First-principles data

formula & functional & remark & intralayer hop rate per path on the terrace, 25 °C [s⁻¹] & intralayer hop rate per path on the terrace, 100 °C [s⁻¹] & intralayer hop rate per path on the terrace, 250 °C [s⁻¹] & intralayer hop rate per path on the terrace, 400 °C [s⁻¹] \\
\hline
single Rh adatom at an Ni-substituted B-type step of Rh(111), with every second edge atom replaced by Ni & transition-state theory on PBEsol & the same calculation in r2SCAN+rVV10 missed its lab check on barriers; functionals disagree on its spin; the added element's arrangement is assumed & 7.8e+08 & 3.9e+09 & 2.4e+10 & 6.6e+10 \\